Task: estimate the GW (G0W0 from r2SCAN) result for CaZrN2 in R-3m (start: r²SCAN).
Answer: calculated energy band gap 1.49 eV

Task: estimate the r2SCAN result for YCu₄Ge₂ in P4₂/mnm.
Answer: atomic volume 15.1 Å^3/atom

Q: What does r2SCAN give for Cs6PdSn2 in R-3m?
A: The atomic volume is 49.3 Å^3/atom.

Q: What does r2SCAN give for ZrCoGe₃ in Pbcm (remark: the magnetic order is undecided)?
A: The magnetic moment is 0.00 μB/atom.